Relaxed structures from a DFT study of an O vacancy near the interface of amorphous La2O3 on amorphous HfO2

They can include metastable forms and reference structures, such as a clean host or a free molecule. Learned potentials proposed many of the starting structures, and made any amorphous part.

A periodic cell (Hf80La72O267, charge +1, net moment 1 μB), relaxed in HSE06:
419
Lattice="11 11 0 -11 11 0 0 0 24.8596" pbc="T T T"
La -9.009 9.245 0.089
La 1.958 9.19 0.079
O 4.473 6.166 0.293
Hf -1.38 7.093 0.297
O -2.711 13.221 0.345
La 1.171 15.71 0.276
O 4.419 17.163 0.31
Hf -1.302 18.182 0.313
O 8.246 13.191 0.373
La 1.119 4.741 0.493
O 0.507 7.468 0.836
O 0.605 18.455 0.824
La 7.547 10.594 0.853
O 0.733 10.866 0.869
La -3.379 10.46 0.968
O -10.225 10.918 0.959
La -6.446 12.977 1.012
La 4.367 12.943 1.078
La -3.509 4.359 1.448
La -3.337 15.401 1.353
O -2.115 19.591 1.416
O -1.477 5.439 1.467
O -2.171 8.43 1.518
O 5.93 8.63 1.528
O 0.299 14.036 1.476
O 0.317 2.945 1.645
O -5.065 8.576 1.568
O -1.44 16.683 1.681
O 2.887 8.528 2.033
O -8.119 8.705 2.059
O -4.976 11.583 2.336
O 6.005 11.631 2.266
O 3.854 14.731 2.413
O -6.799 14.618 2.531
La 4.054 5.904 2.739
O 1.604 5.604 2.854
La 4.012 16.951 2.876
La 0.743 11.723 2.979
La -10.161 11.774 3.025
O -4.538 16.787 2.957
O -4.648 5.746 3.073
La 0.861 7.805 3.238
La 4.572 9.772 3.173
O 3.215 11.749 3.172
La 7.757 7.775 3.343
La -6.357 9.708 3.277
La 0.79 18.959 3.279
O -1.57 11.128 3.374
O -2.837 14.496 3.441
La -3.246 7.562 3.469
O 9.618 11.333 3.513
O -2.887 3.539 3.563
La -0.56 4.376 3.597
La -0.339 15.267 3.63
O 1.576 16.838 3.598
O -7.751 11.627 3.81
La -3.37 12.295 4.017
La 7.579 12.275 4.01
O -1.079 6.825 4.153
O 0.975 9.897 4.426
O -1.247 18.882 4.436
O 6.636 9.432 4.466
O 0.971 13.543 4.5
La 3.469 13.695 4.54
O 1.023 20.949 4.483
O -4.256 9.313 4.564
La -7.247 13.74 4.662
O -7.01 8.059 4.927
O 4.268 5.102 4.997
O 3.881 8.336 5.022
La -4.314 15.667 5.007
O 4.23 15.893 5.062
O 5.776 13.253 5.272
La -4.49 4.508 5.353
O -5.05 13.435 5.461
La -1.134 10.074 5.728
La 9.878 10.087 5.676
O -3.655 17.7 5.748
O -3.596 6.611 5.847
O -1.002 15.372 5.791
O -0.731 4.204 5.861
La -8.332 10.518 6.13
La 2.645 10.348 6.157
O 8.358 11.826 6.173
O -2.391 11.912 6.184
O 0.756 7.513 6.448
La 2.648 17.414 6.376
La -5.253 8.218 6.536
La 5.78 8.353 6.462
O 0.681 18.572 6.539
La -1.278 6.389 6.597
La 2.797 6.402 6.567
La -1.38 17.548 6.613
O -8.139 12.946 6.726
O 2.803 12.875 6.71
La 0.496 13.612 6.868
La 0.594 2.623 7.036
O -5.881 10.45 7.085
O 5.03 10.472 7.105
O 0.573 10.744 7.123
O -10.403 10.908 7.129
La 6.535 12.249 7.424
La -4.327 12.14 7.459
O -1.797 8.726 7.585
O 1.673 15.488 7.619
O -1.874 19.807 7.642
O 1.767 4.54 7.742
O -7.932 8.673 7.743
O 3.08 8.599 7.808
O 6.498 14.564 7.891
O 4.299 16.774 7.92
O 4.471 5.65 8.062
La 3.846 14.465 8.255
La -7.049 14.388 8.444
La 0.658 8.772 8.514
La 0.675 19.866 8.493
O -4.523 14.064 8.701
O -1.324 5.883 8.903
O -1.4 16.909 8.877
O -5.058 8.098 9.06
O 5.93 8.172 9.075
La -6.671 9.896 9.327
La 4.351 9.946 9.345
O 0.496 13.295 9.264
O 0.517 2.346 9.354
O -3.488 11.112 9.463
O 7.435 11.273 9.518
La -3.265 4.788 9.575
O -6.642 12.229 9.648
O 4.463 12.348 9.556
La -2.91 8.889 9.658
La 8.067 8.986 9.663
La -3.265 15.794 9.687
La 0.534 15.88 9.894
La 0.617 4.906 9.972
O 1.766 7.05 10.012
O -8.909 10.257 9.998
O 2.102 10.276 9.972
La 3.956 17.577 9.994
O 1.691 18.073 9.984
La 4.054 6.605 10.072
La -1.288 11.979 10.205
La 9.695 12.005 10.232
O -0.727 9.605 10.318
O 2.892 3.96 10.445
O 2.854 15.002 10.354
O -0.742 20.632 10.352
O -1.882 3.352 10.58
O -1.713 14.455 10.599
La 2.133 12.403 10.669
La -8.88 12.341 10.807
O 5.895 15.084 11.11
La -4.914 12.847 11.205
O -5.166 15.141 11.245
La 6.106 12.778 11.312
O -7.085 8.536 11.536
O 3.937 8.581 11.576
O -3.175 5.958 11.726
La 1.336 8.83 11.749
La 1.311 19.803 11.738
O -3.16 16.942 11.789
O -2.693 12.221 12.079
O 0.054 1.345 12.237
O 8.328 12.191 12.153
O 0.081 12.304 12.188
O -3.31 9.538 12.289
O 7.661 9.547 12.325
O 4.401 16.873 12.331
O 0.933 4.665 12.433
O 4.4 5.92 12.404
O -0.211 7.123 12.361
O -7.142 12.679 12.389
O 3.82 12.652 12.361
O 0.917 15.662 12.411
O -0.231 18.117 12.372
La 3.157 3.92 12.812
Hf -4.649 5.145 12.809
La 3.112 14.914 12.766
La -1.405 3.234 12.908
La -1.377 14.241 12.892
Hf -4.635 16.168 12.91
La -2.337 7.67 13.106
La -2.339 18.685 13.115
O 2.023 10.696 13.221
O -8.963 10.752 13.167
Hf -6.775 7.689 13.316
Hf 4.226 7.726 13.363
O -3.782 14.332 13.391
O 7.184 14.319 13.351
O 2.219 7.501 13.58
Hf -2.984 10.999 13.574
Hf 8.028 10.976 13.639
O -4.98 11.769 13.58
O 6.003 11.777 13.597
O 2.219 18.471 13.558
O -4.781 7.185 13.662
O 6.226 7.223 13.708
Hf 0.733 6.177 13.818
Hf 0.722 17.167 13.811
Hf -7.122 11.375 13.992
Hf 3.845 11.38 13.999
Hf 0.411 0.573 14.14
O -1.154 9.877 14.117
O 9.86 9.886 14.13
Hf 0.386 11.55 14.11
O -6.614 9.428 14.401
O 4.404 9.462 14.446
O -1.452 12.486 14.51
O -5.798 15.369 14.511
O 5.2 15.376 14.469
O -1.423 1.508 14.557
O 1.321 2.282 14.623
O 1.288 13.271 14.597
O -0.417 4.573 14.728
O -0.431 15.575 14.722
O -3.106 5.846 14.84
O 2.374 5.041 14.898
O 2.366 16.013 14.866
O -3.126 16.843 14.854
O -0.698 7.245 15.029
Hf -4.718 13.454 14.957
Hf 6.264 13.466 14.955
O -0.704 18.248 15.038
O -6.81 12.982 15.08
O 4.17 12.998 15.07
O -3.366 8.945 15.444
O 7.646 8.983 15.447
O -6.562 7.048 15.463
O 4.449 7.073 15.502
Hf -4.465 7.113 15.738
O -3.532 11.756 15.659
O 7.473 11.778 15.665
Hf 6.551 7.143 15.774
O -8.309 10.861 15.885
O 2.704 10.88 15.912
Hf 1.115 3.71 15.972
Hf 1.1 14.696 15.952
O -2.958 3.308 16.062
Hf 4.107 4.904 16.139
Hf -1.298 8.942 16.06
O -2.946 14.29 16.066
Hf 4.101 15.886 16.11
Hf -1.609 16.482 16.15
Hf -1.288 19.957 16.07
Hf -1.606 5.473 16.152
O -0.035 11.015 16.179
O 10.973 11.012 16.194
Hf -7.071 9.097 16.396
Hf 3.94 9.116 16.432
O -5.9 10.995 16.466
O 5.107 11.035 16.503
Hf -1.744 12.438 16.637
Hf 9.266 12.458 16.673
O 2.905 3.43 16.865
O 0.395 5.664 16.901
O -5.548 14.01 16.881
O 5.429 14.036 16.864
O 2.879 14.426 16.858
O 0.393 16.657 16.887
Hf -4.185 10.241 17.022
Hf 6.821 10.277 17.043
O -2.3 7.207 17.063
O -2.323 18.218 17.058
O -0.323 2.905 17.169
O -5.083 5.576 17.195
O -5.269 8.439 17.206
O 2.216 8.38 17.193
O 5.754 8.471 17.227
Hf -7.235 12.525 17.167
Hf 3.751 12.534 17.169
O -0.324 13.879 17.159
O -5.082 16.579 17.223
O 2.216 19.375 17.191
O -2.189 10.444 17.429
O 8.819 10.451 17.43
Hf 1.429 10.35 17.552
Hf -9.559 10.353 17.557
O 3.335 17.035 17.631
O 3.339 6.045 17.657
O -0.169 8.952 17.735
O -0.161 19.954 17.75
Hf -3.889 14.654 17.86
Hf 7.096 14.668 17.855
O -2.262 4.893 18.037
O -9.155 12.384 18.038
O -2.261 15.905 18.033
O 1.837 12.371 18.055
O -3.079 12.821 18.209
O 7.88 12.823 18.206
Hf 1.424 6.608 18.308
O -7.523 10.325 18.252
O 3.473 10.315 18.267
Hf 1.425 17.597 18.297
O 1.422 4.504 19.014
Hf 4.83 6.244 18.985
Hf -6.171 6.259 18.957
O -4.77 10.306 18.974
O 6.241 10.324 18.992
O 1.413 15.511 19.006
O -0.903 1.065 19.113
O -6.395 12.686 19.144
O 4.606 12.696 19.137
Hf 0.57 2.631 19.175
Hf -2.121 6.523 19.191
O -2.534 8.502 19.239
O 8.465 8.518 19.238
O -0.882 12.036 19.173
Hf 0.557 13.629 19.161
Hf -2.125 17.537 19.186
Hf -1.155 10 19.335
Hf 9.845 10.026 19.326
O -4.162 6.521 19.636
O -10.082 10.34 19.574
O 0.925 10.279 19.566
O -0.154 17.956 19.643
O -0.15 6.96 19.65
O -4.159 17.519 19.662
O 4.443 15.568 19.834
O 4.433 4.553 19.858
Hf -6.542 10.792 19.939
Hf 4.46 10.801 19.936
O -3.989 14.408 19.86
O 7.021 14.435 19.86
O 2.705 6.646 20.094
O -6.224 7.939 20.085
O 4.773 7.945 20.08
O 2.705 17.646 20.081
Hf -4.324 8.632 20.154
Hf 6.674 8.636 20.158
O -1.06 3.299 20.329
Hf -2.568 12.846 20.339
Hf 8.435 12.874 20.347
O -1.079 14.305 20.301
Hf 2.421 4.676 20.831
O -2.543 10.742 20.793
O 8.485 10.773 20.792
O 1.703 13.621 20.84
Hf -5.758 13.837 20.796
Hf 5.251 13.854 20.782
Hf 2.423 15.682 20.814
O 1.697 2.611 20.87
O -7.856 9.648 21.138
O 3.151 9.664 21.164
O -0.655 20.132 21.235
O -1.941 5.876 21.285
O -0.667 9.128 21.262
O -1.937 16.873 21.279
O -5.274 9.961 21.404
O 5.723 9.964 21.399
O 0.637 5.205 21.505
Hf -9.775 9.963 21.48
Hf 1.217 9.951 21.477
O 0.637 16.215 21.502
O 4.114 12.07 21.646
O -4.3 12.677 21.638
O 6.701 12.696 21.633
O -6.885 12.055 21.662
Hf -7.403 7.654 21.835
Hf 3.603 7.661 21.834
O -3.454 7.959 21.812
O 7.575 7.969 21.807
Hf -0.187 7.019 21.936
Hf -0.18 18.034 21.915
O 3.717 14.51 22.022
O -7.291 14.493 22.054
Hf -0.898 15.045 22.249
Hf -0.876 4.035 22.298
O -4.9 15.25 22.292
O 6.101 15.247 22.302
O -1.918 2.199 22.425
O 1.533 8.134 22.434
O -1.908 13.188 22.404
O 1.535 19.135 22.415
Hf -3.658 5.95 22.48
Hf 8.585 9.592 22.531
Hf -3.653 16.956 22.471
O 3.002 5.856 22.571
Hf -2.446 9.576 22.55
O 2.977 16.851 22.582
O -5.639 6.69 22.694
O 5.381 6.71 22.679
O 1.078 11.451 22.685
O -9.883 11.418 22.751
Hf 2.464 13.027 22.807
Hf -8.546 13.039 22.867
Hf -5.99 10.724 23.121
Hf 4.979 10.727 23.106
O -1.271 19.111 23.349
O 0.629 3.105 23.418
O -2.619 4.405 23.399
O -1.329 8.069 23.358
O 0.625 14.137 23.359
O -2.616 15.401 23.393
Hf -3.725 13.569 23.46
Hf 7.255 13.585 23.47
Hf 4.484 4.785 23.602
O -0.379 5.759 23.648
O -6.895 8.842 23.645
O 4.11 8.834 23.649
Hf 4.488 15.784 23.608
O -0.402 16.765 23.652
O -4.305 9.44 23.847
O 6.701 9.465 23.809
O -1.927 10.706 24.023
O 9.099 10.748 23.981
O 3.356 11.593 24.113
O -7.593 11.617 24.154
O -4.902 11.98 24.209
O 6.046 11.994 24.19
O 3.075 3.444 24.449
O -3.603 6.622 24.438
O 3.052 14.408 24.375
O -3.56 17.643 24.422
La -0.539 1.46 24.645
Hf -5.331 7.747 24.647
Hf 5.704 7.766 24.617
La -0.534 12.442 24.568
O -5.127 14.631 24.737
O 5.83 14.623 24.754

A periodic cell (Hf80La72O267), relaxed in HSE06:
419
Lattice="11 11 0 -11 11 0 0 0 24.8596" pbc="T T T"
La -9.038 9.193 0.082
La 1.972 9.227 0.075
O 4.476 6.171 0.303
Hf -1.385 7.132 0.308
La 1.197 15.71 0.274
O 4.413 17.171 0.307
Hf -1.313 18.142 0.326
O -2.714 13.219 0.357
O 8.263 13.196 0.368
La 1.101 4.756 0.469
O 0.494 7.545 0.834
La -3.381 10.518 0.946
La 7.579 10.587 0.863
O -10.281 10.861 0.852
O 0.741 10.899 0.855
O 0.598 18.387 0.865
La -6.516 12.927 1.112
La 4.395 12.948 1.086
La -3.434 15.408 1.408
O -2.137 19.567 1.392
La -3.423 4.357 1.461
O -2.225 8.468 1.475
O 5.92 8.64 1.528
O 0.32 14.053 1.481
O 0.298 2.926 1.555
O -1.425 5.525 1.554
O -5.123 8.585 1.585
O -1.506 16.662 1.699
O 2.879 8.556 2.035
O -8.142 8.671 2.06
O -4.916 11.573 2.344
O 6.031 11.623 2.266
O 3.838 14.752 2.402
O -6.6 14.687 2.543
La 4.039 5.949 2.745
O 1.556 5.603 2.848
La 4.05 16.95 2.865
La -10.165 11.701 2.968
La 0.777 11.759 2.964
O -4.562 16.856 2.99
O -4.609 5.708 3.067
O 3.259 11.793 3.124
La 0.833 7.853 3.231
La 4.579 9.78 3.173
O -7.682 11.852 3.213
La -6.416 9.754 3.251
La 0.851 18.945 3.336
La 7.784 7.797 3.359
O -1.53 11.191 3.363
La -3.297 7.672 3.469
O 9.563 11.152 3.456
O -2.87 14.53 3.486
O -2.821 3.482 3.551
La -0.427 4.17 3.602
La -0.35 15.269 3.634
O 1.598 16.829 3.671
La 7.613 12.218 4.012
La -3.366 12.308 4.043
O -1.192 7.773 4.426
O 1.083 9.929 4.394
O 6.636 9.443 4.48
O -9.838 9.989 4.506
O 1.003 13.561 4.496
La 3.498 13.708 4.532
O -1.214 18.877 4.452
O -4.391 9.332 4.562
La -7.33 13.742 4.591
O 4.199 5.082 4.99
O -7.094 8.094 4.95
O 3.919 8.303 5.012
La -4.404 15.664 5.014
O 4.278 15.9 5.044
La -4.431 4.497 5.284
O 5.806 13.245 5.266
O -5.093 13.422 5.492
La -1.082 10.001 5.634
La 9.936 10.092 5.698
O -0.693 4.314 5.826
O -3.624 6.606 5.833
O -0.937 15.357 5.812
O -3.648 17.676 5.763
La 2.687 10.356 6.162
O -2.439 11.847 6.172
O 8.415 11.82 6.186
La -8.325 10.462 6.26
La 2.626 17.359 6.349
O 0.8 7.474 6.499
La -5.32 8.18 6.542
La 5.793 8.345 6.464
O 0.694 18.573 6.534
La 2.811 6.385 6.572
La -1.304 6.474 6.596
La -1.38 17.536 6.606
O -8.106 12.906 6.733
O 2.842 12.877 6.703
La 0.525 13.591 6.858
La 0.623 2.648 6.989
O -5.898 10.409 7.127
O 5.07 10.469 7.119
O 0.635 10.72 7.103
O -10.371 10.818 7.221
La -4.329 12.103 7.45
La 6.569 12.242 7.418
O -1.743 8.732 7.619
O 1.691 15.466 7.627
O -1.867 19.794 7.642
O 1.806 4.504 7.753
O -7.926 8.646 7.808
O 3.128 8.596 7.81
O 6.5 14.536 7.937
O 4.293 16.772 7.909
O 4.519 5.613 8.056
La 3.882 14.452 8.257
La -7.031 14.355 8.417
La 0.683 8.789 8.505
La 0.665 19.793 8.543
O -4.48 14.01 8.763
O -1.331 5.896 8.89
O -1.381 16.915 8.88
O -5.045 8.066 9.073
O 5.946 8.144 9.095
O 0.501 13.271 9.261
O 0.529 2.327 9.357
La -6.638 9.873 9.387
La 4.376 9.931 9.354
O -3.494 11.081 9.477
O 7.443 11.261 9.518
La -3.255 4.788 9.574
La -2.882 8.87 9.643
O 4.471 12.339 9.564
La 8.073 8.978 9.663
O -6.64 12.211 9.653
La -3.254 15.792 9.687
La 0.632 4.891 9.949
La 0.538 15.848 9.893
O 1.787 7.031 10.008
O -8.895 10.232 10.027
O 2.13 10.267 9.976
La 3.952 17.561 9.987
O 1.693 18.037 10.016
La 4.073 6.577 10.064
La -1.29 11.97 10.202
La 9.715 11.998 10.219
O -0.708 9.616 10.332
O 2.911 3.951 10.439
O 2.865 14.983 10.359
O -0.745 20.616 10.377
O -1.866 3.348 10.571
O -1.684 14.468 10.601
La 2.144 12.393 10.667
La -8.871 12.333 10.79
O 5.902 15.08 11.116
La -4.903 12.852 11.181
O -5.151 15.148 11.246
La 6.116 12.775 11.306
O -7.076 8.524 11.55
O 3.95 8.568 11.574
O -3.154 5.94 11.741
La 1.351 8.817 11.738
O -3.146 16.939 11.791
La 1.322 19.803 11.765
O -2.688 12.223 12.075
O 8.338 12.187 12.146
O 0.063 1.339 12.237
O 0.086 12.304 12.19
O -3.306 9.535 12.299
O 7.659 9.545 12.332
O 4.408 16.863 12.337
O 0.938 4.664 12.423
O 4.41 5.912 12.408
O -0.205 7.125 12.36
O 3.828 12.645 12.364
O -7.137 12.673 12.39
O 0.923 15.653 12.418
O -0.222 18.113 12.386
La 3.163 3.913 12.801
Hf -4.639 5.137 12.813
La 3.12 14.907 12.767
La -1.397 3.231 12.896
La -1.366 14.24 12.891
Hf -4.623 16.166 12.914
La -2.331 7.668 13.106
La -2.331 18.685 13.115
O -8.957 10.743 13.181
O 2.029 10.69 13.22
Hf -6.766 7.675 13.326
Hf 4.234 7.719 13.359
O -3.77 14.332 13.395
O 7.193 14.312 13.355
O 2.227 7.495 13.578
Hf -2.981 11.002 13.572
Hf 8.036 10.977 13.635
O -4.973 11.768 13.584
O 6.011 11.775 13.598
O 2.227 18.462 13.575
O -4.772 7.178 13.667
O 6.235 7.22 13.711
Hf 0.738 6.173 13.811
Hf 0.729 17.158 13.819
Hf -7.113 11.372 13.993
Hf 3.851 11.375 14.001
Hf 0.416 0.574 14.139
O -1.15 9.877 14.121
O 9.867 9.883 14.131
Hf 0.391 11.545 14.105
O -6.608 9.422 14.403
O 4.409 9.456 14.444
O -1.447 12.484 14.509
O -5.79 15.364 14.512
O 5.21 15.37 14.474
O -1.416 1.51 14.556
O 1.333 2.28 14.621
O 1.293 13.264 14.603
O -0.41 4.57 14.723
O -0.424 15.566 14.729
O -3.099 5.841 14.843
O 2.382 5.037 14.894
O 2.374 16.003 14.872
O -3.119 16.838 14.853
O -0.692 7.242 15.027
Hf -4.712 13.454 14.957
Hf 6.271 13.461 14.956
O -0.699 18.242 15.043
O -6.803 12.978 15.084
O 4.176 12.995 15.071
O -3.36 8.943 15.45
O 7.652 8.98 15.449
O -6.552 7.042 15.469
O 4.456 7.068 15.503
Hf -4.454 7.108 15.745
O -3.527 11.758 15.662
O 7.482 11.776 15.665
Hf 6.561 7.139 15.778
O -8.299 10.857 15.889
O 2.712 10.877 15.911
Hf 1.125 3.708 15.967
Hf 1.108 14.688 15.958
O -2.95 3.309 16.065
Hf 4.113 4.905 16.137
Hf -1.293 8.937 16.058
O -2.934 14.294 16.07
Hf 4.11 15.877 16.115
Hf -1.283 19.951 16.069
Hf -1.599 5.463 16.153
O -0.027 11.017 16.179
O 10.979 11.012 16.194
Hf -1.607 16.47 16.153
Hf -7.063 9.095 16.399
Hf 3.946 9.111 16.431
O -5.893 10.99 16.468
O 5.116 11.032 16.498
Hf -1.736 12.437 16.632
Hf 9.275 12.457 16.674
O 2.913 3.43 16.866
O 0.402 5.663 16.897
O -5.536 14.003 16.883
O 5.436 14.03 16.867
O 2.887 14.419 16.864
O 0.398 16.649 16.89
Hf -4.177 10.239 17.026
Hf 6.828 10.275 17.043
O -2.297 7.2 17.06
O -2.325 18.21 17.057
O -0.316 2.908 17.163
O -5.076 5.569 17.197
O -5.261 8.436 17.211
O 2.222 8.378 17.191
O 5.76 8.469 17.227
Hf -7.227 12.522 17.17
Hf 3.757 12.526 17.173
O -0.317 13.872 17.166
O -5.078 16.575 17.225
O 2.224 19.372 17.195
O -2.18 10.448 17.429
O 8.825 10.447 17.431
Hf 1.436 10.345 17.55
Hf -9.553 10.35 17.554
O 3.341 17.028 17.631
O 3.344 6.044 17.657
O -0.165 8.951 17.731
O -0.156 19.95 17.745
Hf -3.88 14.645 17.868
Hf 7.102 14.666 17.857
O -2.255 4.89 18.04
O -9.149 12.382 18.034
O -2.255 15.9 18.04
O 1.842 12.366 18.058
O -3.06 12.821 18.214
O 7.885 12.82 18.205
Hf 1.428 6.6 18.312
O -7.517 10.325 18.255
O 3.483 10.316 18.264
Hf 1.431 17.589 18.3
O 1.425 4.513 19.015
Hf 4.831 6.238 18.99
Hf -6.168 6.257 18.961
O -4.767 10.308 18.974
O 6.247 10.321 18.991
O 1.42 15.509 19.011
O -0.894 1.065 19.105
O -6.388 12.686 19.145
O 4.613 12.694 19.14
Hf 0.579 2.635 19.171
Hf -2.12 6.523 19.191
O -2.532 8.503 19.232
O 8.469 8.514 19.236
O -0.87 12.032 19.204
Hf 0.563 13.626 19.169
Hf -2.119 17.532 19.191
Hf -1.149 9.997 19.337
Hf 9.848 10.024 19.323
O -4.159 6.523 19.624
O -0.15 6.966 19.648
O -10.079 10.332 19.569
O 0.934 10.268 19.561
O -0.149 17.951 19.641
O -4.155 17.512 19.663
O 4.452 15.565 19.837
O 4.431 4.548 19.861
Hf -6.536 10.794 19.943
Hf 4.466 10.798 19.939
O -3.985 14.399 19.867
O 7.029 14.432 19.862
O 2.713 6.644 20.095
O -6.218 7.935 20.092
O 4.778 7.942 20.08
O 2.714 17.642 20.081
Hf -4.321 8.634 20.153
Hf 6.677 8.63 20.158
O -1.05 3.3 20.32
Hf 8.443 12.872 20.35
O -1.073 14.31 20.304
Hf -2.562 12.845 20.357
Hf 2.425 4.677 20.841
O -2.552 10.735 20.787
O 8.496 10.771 20.79
O 1.716 13.619 20.843
Hf -5.754 13.838 20.809
Hf 5.26 13.851 20.786
Hf 2.431 15.68 20.822
O 1.716 2.62 20.853
O -7.851 9.646 21.139
O 3.156 9.66 21.159
O -0.65 20.12 21.232
O -1.94 5.874 21.286
O -0.664 9.135 21.261
O -1.932 16.874 21.28
O -5.272 9.962 21.407
O 5.732 9.963 21.398
O 0.637 5.22 21.501
Hf -9.771 9.958 21.473
Hf 1.224 9.952 21.476
O 0.644 16.216 21.506
O 4.123 12.068 21.649
O 6.708 12.693 21.636
O -6.879 12.059 21.658
O -4.298 12.676 21.657
Hf -7.392 7.653 21.843
Hf 3.609 7.657 21.842
O -3.454 7.954 21.806
O 7.578 7.962 21.804
Hf -0.187 7.031 21.938
Hf -0.179 18.031 21.923
O 3.731 14.51 22.026
O -7.29 14.493 22.068
Hf -0.874 4.047 22.287
Hf -0.897 15.045 22.253
O 6.117 15.247 22.307
O -4.91 15.254 22.286
O -1.917 2.214 22.412
O 1.535 8.138 22.435
O -1.902 13.189 22.406
O 1.541 19.128 22.418
Hf -3.648 5.953 22.497
Hf -2.456 9.581 22.548
Hf 8.593 9.58 22.529
Hf -3.661 16.947 22.468
O 3.002 5.854 22.578
O 2.987 16.848 22.586
O -5.63 6.688 22.702
O 5.38 6.714 22.681
O -9.895 11.44 22.7
O 1.095 11.449 22.687
Hf 2.479 13.023 22.813
Hf -8.539 13.039 22.869
Hf -5.998 10.731 23.127
Hf 4.999 10.728 23.111
O -1.338 8.075 23.349
O 0.644 3.125 23.383
O -2.603 4.412 23.417
O 0.64 14.138 23.358
O -2.62 15.397 23.381
O -1.256 19.114 23.366
Hf -3.737 13.57 23.486
Hf 7.264 13.588 23.48
Hf 4.483 4.769 23.63
O -6.894 8.838 23.646
O 4.116 8.838 23.646
Hf 4.506 15.782 23.617
O -0.379 5.775 23.655
O -0.401 16.756 23.654
O -4.304 9.441 23.846
O 6.705 9.463 23.808
O -1.919 10.728 23.996
O 9.071 10.77 23.952
O -7.615 11.609 24.134
O 3.374 11.592 24.119
O -4.922 11.974 24.233
O 6.056 12.002 24.194
O 3.072 14.403 24.376
O -3.566 17.634 24.416
O 3.07 3.445 24.472
O -3.6 6.625 24.45
La -0.525 1.456 24.594
Hf 5.71 7.77 24.618
La -0.536 12.461 24.57
Hf -5.328 7.756 24.656
O -5.129 14.624 24.727
O 5.859 14.645 24.77
